LAK on r²SCAN geometries predicts that a Zn atom (bonded to 4 O at 1.91 to 2.01 Å) (the higher in coupling of 2 such) in amorphous indium zinc oxide with an atomic In:Zn ratio of 1:5 (defect-free, melt-quenched sample 3) (remark: such values missed their lab check; a learned potential made the glass) has a quadrupole coupling C_Q of ⁶⁷Zn of 19.2 MHz.
LAK on r²SCAN geometries predicts that a Zn atom (bonded to 4 O; 2.32 Å from the defect) at interstitial H (charge +1; as a hydroxyl; nearest metals Zn at 2.3 Å, Zn at 2.5 Å, Zn at 2.5 Å, In at 2.6 Å and Zn at 2.7 Å) in amorphous In-Zn oxide (In:Zn = 1:2) (remark: such values missed their lab check; a learned potential made the glass) has a quadrupole coupling C_Q of ⁶⁷Zn of -14.7 MHz.
DFT-r2SCAN predicts that a Zn atom (bonded to 4 O; 3.67 Å from the defect) at interstitial H (charge -1; as a hydroxyl; nearest metals Ga at 2.5 Å, Zn at 2.6 Å, Zn at 2.7 Å, Ga at 2.7 Å and Ga at 3.6 Å) in amorphous gallium zinc oxide with an atomic Ga:Zn ratio of 1:1 (remark: such values missed their lab check; a learned potential made the glass; metals trap two of the electrons; includes a lasting rearrangement of the glass) has a quadrupole coupling C_Q of ⁶⁷Zn of -14.1 MHz and a field-gradient asymmetry η of 0.13.
r²SCAN with semicore states predicts that a Zn atom (bonded to 4 O at 1.86 to 2.15 Å) in amorphous gallium zinc oxide with an atomic Ga:Zn ratio of 1:2 (defect-free, melt-quenched sample 5) (remark: such values missed their lab check; a learned potential made the glass) has a quadrupole coupling C_Q of ⁶⁷Zn of -37.4 MHz.